At the r2SCAN level, a trivalent carbon defect bonded to three silicon atoms near the interface of SiO2 on the polar faces of 4H-SiC (0.8 Å into the 4H-SiC from interface 2, the C face, (000-1), of 4H-SiC against SiO2, total charge 0, reaction: C-H → bare C + H on a nearby anion) (remark: one path at one site in one model; the products have a lower arrangement; only H's modes are counted; the same calculation in HSE06 missed its lab check) shows a vibrational zero-point term in the forward activation barrier for ¹H of -0.024 eV, a zero-point energy correction to the forward activation energy, with deuterium of -0.017 eV, a ZPE(transition state) − ZPE(final state) for hydrogen of -0.024 eV, a change in reverse barrier height due to zero-point energy, D case of -0.017 eV, a ZPE correction to the reaction energy (H) of 0.001 eV and a ZPE correction to the reaction energy (D) of 0.000 eV.
According to r2SCAN, an O vacancy near the interface of SiO2 on the polar faces of GaN (1.1 Å into the amorphous SiO2 from interface 2, the N face, (000-1), of GaN against SiO2, total charge 0, reaction: Si-Si + H2 → Si-H + H-Si) (remark: one path at one site in one model; only H's modes are counted; not checked against measurements) has a vibrational zero-point term in the forward activation barrier for ¹H of 0.051 eV, a zero-point energy correction to the forward activation energy, with deuterium of 0.036 eV, a ZPE(transition state) − ZPE(final state) for hydrogen of -0.117 eV, a change in reverse barrier height due to zero-point energy, D case of -0.083 eV, a ZPE correction to the reaction energy (H) of 0.168 eV and a ZPE correction to the reaction energy (D) of 0.119 eV.
According to r2SCAN, a dangling bond of N3≡Ga• type near the SiO2 interface with both polar faces of Al0.25Ga0.75N (0.6 Å into the Al0.25Ga0.75N from interface 1, the metal face, (0001), of Al0.25Ga0.75N against SiO2, total charge 0, reaction: Ga-H + H′2 → Ga-H′ + HH′) (remark: one path at one site in one model; more than one step, with one saddle converged; only H's modes are counted, with one too many at the saddle; not checked against measurements) has a vibrational zero-point term in the forward activation barrier for ¹H of -0.016 eV, a zero-point energy correction to the forward activation energy, with deuterium of -0.011 eV, a ZPE(transition state) − ZPE(final state) for hydrogen of -0.016 eV, a change in reverse barrier height due to zero-point energy, D case of -0.012 eV, a ZPE correction to the reaction energy (H) of 0.001 eV and a ZPE correction to the reaction energy (D) of 0.001 eV.
At the r2SCAN level, Ge dangling bond back-bonded to two Ge and one O near the HfO2/Ge(001) interface (0.4 Å into the Ge from interface 2, the lower (001) face of Ge against HfO2, total charge 0, reaction: Ge• + H2O → Ge-OH + H) (remark: one path at one site in one model; the start was held apart, and is no minimum; the released atom ends up bonded, not free; may include a change elsewhere in the stack; more than one step, with one saddle converged; the path dips below its start; only H's modes are counted; not checked against measurements) shows a vibrational zero-point term in the forward activation barrier for ¹H of -0.191 eV, a zero-point energy correction to the forward activation energy, with deuterium of -0.135 eV, a ZPE(transition state) − ZPE(final state) for hydrogen of -0.079 eV, a change in reverse barrier height due to zero-point energy, D case of -0.056 eV, a ZPE correction to the reaction energy (H) of -0.112 eV and a ZPE correction to the reaction energy (D) of -0.079 eV.
At the r2SCAN level, a Ge dangling bond (backed by three Ge) near the interface of GeO2 on Ge(001) (1.5 Å into the Ge from interface 2, total charge 0, reaction: Ge• + HCl → Ge-Cl + H) (remark: one path at one site in one model; the released atom ends up bonded, not free; an end point may not be fully relaxed; more than one step, with one saddle converged; the path dips below its start; the reactants have a lower arrangement; only H's modes are counted, with one too many at the saddle; not checked against measurements) shows a vibrational zero-point term in the forward activation barrier for ¹H of -0.067 eV, a zero-point energy correction to the forward activation energy, with deuterium of -0.047 eV, a ZPE(transition state) − ZPE(final state) for hydrogen of -0.065 eV, a change in reverse barrier height due to zero-point energy, D case of -0.046 eV, a ZPE correction to the reaction energy (H) of -0.002 eV and a ZPE correction to the reaction energy (D) of -0.001 eV.
According to r2SCAN, an N dangling bond (back-bonded to two Si) near the SiO2/Si3N4 interface (2.8 Å into the amorphous Si3N4 from interface 2, total charge 0, reaction: N-H → bare N + H on a nearby anion) (remark: one path at one site in one model; only H's modes are counted; not checked against measurements) has a vibrational zero-point term in the forward activation barrier for ¹H of -0.141 eV, a zero-point energy correction to the forward activation energy, with deuterium of -0.100 eV, a ZPE(transition state) − ZPE(final state) for hydrogen of -0.126 eV, a change in reverse barrier height due to zero-point energy, D case of -0.089 eV, a ZPE correction to the reaction energy (H) of -0.014 eV and a ZPE correction to the reaction energy (D) of -0.010 eV.
At the r2SCAN level, an In dangling bond (backed by two As and two O) near the interface of Al2O3 on In-terminated InAs(001) (1.0 Å into the InAs from interface 1, the upper cation-terminated (001) face of InAs against Al2O3, total charge +1, reaction: In-H → bare In + H in a nearby bond) (remark: one path at one site in one model; the bonds that change differ from those named; may include a change elsewhere in the stack; only H's modes are counted, with one too many at the saddle; not checked against measurements) shows a vibrational zero-point term in the forward activation barrier for ¹H of -0.027 eV, a zero-point energy correction to the forward activation energy, with deuterium of -0.019 eV, a ZPE(transition state) − ZPE(final state) for hydrogen of -0.019 eV, a change in reverse barrier height due to zero-point energy, D case of -0.014 eV, a ZPE correction to the reaction energy (H) of -0.008 eV and a ZPE correction to the reaction energy (D) of -0.005 eV.
According to r2SCAN, Si dangling bond with mixed Ge/O/Si backbonding near the interface of a HfO2/SiO2 stack on Si0.5Ge0.5(001) pseudomorphic to Si (0.7 Å into the Si0.5Ge0.5 from interface 1, the upper (001) face of Si0.5Ge0.5 against SiO2, total charge 0, reaction: Si• + HCl → Si-Cl + H) (remark: one path at one site in one model; the released atom ends up bonded, not free; more than one step, with one saddle converged; only H's modes are counted, with one too many at the saddle; not checked against measurements) has a vibrational zero-point term in the forward activation barrier for ¹H of -0.084 eV, a zero-point energy correction to the forward activation energy, with deuterium of -0.059 eV, a ZPE(transition state) − ZPE(final state) for hydrogen of -0.048 eV, a change in reverse barrier height due to zero-point energy, D case of -0.034 eV, a ZPE correction to the reaction energy (H) of -0.036 eV and a ZPE correction to the reaction energy (D) of -0.025 eV.
At the rev-vdW-DF2 level, the reaction Ni(Me-amd)2* → Ni(Me-amd)* + Me-amd* on Al/Ni-terminated NiAl(110) precovered with 4.9 CN per nm² (1.64 nm² cell, Me-amd: N,N'-dimethylacetamidinate) (remark: the saddle has no imaginary mode on a rigid slab; the barrier may be too low, as DFT didn't follow the whole path) shows a zero-point energy contribution to the forward activation barrier of -0.02 eV.
At the rev-vdW-DF2 level, the reaction Ru(Me-amd)2(CO)2* → Ru(CH3NC(CH3)NCH2)(Me-amd)(CO)2* + H* on Ru(0001) precovered with 5.0 H per nm² (1.59 nm² cell, Me-amd: N,N'-dimethylacetamidinate) (remark: the search may have missed a lower arrangement of the layer) shows a zero-point energy contribution to the forward activation barrier of -0.14 eV.
According to r2SCAN, a regular Si-N bond near the interface of Si3N4 on Si(001) (0.5 Å into the Si from interface 1, total charge 0, reaction: among the atoms of Si-N + HF, a step that breaks F-H and forms Si-F and N-H) (remark: one path at one site in one model; a more direct path may be much lower; only H's modes are counted, with one too many at the saddle; not checked against measurements) has a vibrational zero-point term in the forward activation barrier for ¹H of -0.047 eV, a zero-point energy correction to the forward activation energy, with deuterium of -0.033 eV, a ZPE(transition state) − ZPE(final state) for hydrogen of -0.089 eV, a change in reverse barrier height due to zero-point energy, D case of -0.063 eV, a ZPE correction to the reaction energy (H) of 0.043 eV and a ZPE correction to the reaction energy (D) of 0.030 eV.